Computed values

## O-vacancy defect in a-InGaZnO₄ cooled at 270 K ps⁻¹, independent structural model 2 with 168 atoms
HSE06 + transition-state theory with r²SCAN prefactors results
remark: a learned potential made the glass; not checked against measurements; corrected for the glass's own relaxation
log10 of the defect diffusion coefficient in cm²/s at 100 °C, with the Fermi level at the CBM and trapping at charge 0: -20.6
log10 of the defect diffusion coefficient in cm²/s at 200 °C, with the Fermi level at the CBM and trapping at charge 0: -15.9
log10 of the defect diffusion coefficient in cm²/s at 300 °C, with the Fermi level at the CBM and trapping at charge 0: -13.0
log10 of the defect diffusion coefficient in cm²/s at 400 °C, with the Fermi level at the CBM and trapping at charge 0: -11.1